wurtzite GaN, Co substituting for Ga (CoGa), charge +1, spin 5/2, about C3v symmetry, nucleus: Ga with 4 N at 1.94 to 1.95 Å, 4.51 Å from the atom with the most spin, mean of 3 alike | HSE06 hybrid DFT (remark: the isotropic part lacks core polarization) | isotropic ⁶⁹Ga hyperfine coupling a -0.75 MHz | axial ⁶⁹Ga hyperfine coupling b (A∥ = a + 2b) 0.18 MHz